DFT results

## the aqueous oxidation of the Ge-Ge bond of GeH(GeH3)2-GeH3 (a cluster model of germanium) by H2O2, 3 further explicit waters, etchant at 1 mol/L, one-step oxidation
LC-ωPBE-D3(BJ)/SMD//B3LYP-D4 results
remark: this method missed its lab check
Gibbs energy of the reactant complex relative to the separated reactants (25 °C): 24.8 kJ/mol
Gibbs energy of the transition state relative to the separated reactants (2 Ge-O bonds form, Ge-Ge breaks, O-O breaks and 4 H transfers, 25 °C): 208.7 kJ/mol
Gibbs energy of the product complex relative to the separated reactants (25 °C): -321.9 kJ/mol

## ring opening of SiF2O(SiH2O)2, a cluster model of strained SiO2, by OH⁻ in aqueous solution at the Si–O bond of SiF2-O, 1 M etchant, 3 more waters treated explicitly, associative channel
LC-ωPBE-D3(BJ)/SMD//B3LYP-D4 results
remark: this method missed its lab check
Gibbs energy of the reactant complex relative to the separated reactants (25 °C): 32.1 kJ/mol
Gibbs energy of the first transition state relative to the separated reactants (Si-O forms and H transfer, 25 °C): 32.4 kJ/mol
Gibbs energy of the intermediate relative to the separated reactants (adduct, 25 °C): -53.4 kJ/mol
Gibbs energy of the second transition state relative to the separated reactants (Si-O breaks, 25 °C): -11.3 kJ/mol
Gibbs energy of the product complex relative to the separated reactants (25 °C): -67.9 kJ/mol